Computed values

With DFT-r2SCAN, we obtain for an O atom (bonded to 1 In and 2 Zn; 3.98 Å from the defect) at interstitial H (charge +1; as a hydroxyl; nearest metals In at 2.6 Å, In at 2.6 Å, In at 2.8 Å, Ga at 3.3 Å and In at 3.3 Å) in amorphous InGaZnO4 (a-InGaZnO4) (remark: such values missed their lab check; a learned potential made the glass) a quadrupole coupling C_Q of ¹⁷O of 4.97 MHz and a field-gradient asymmetry η of 0.27.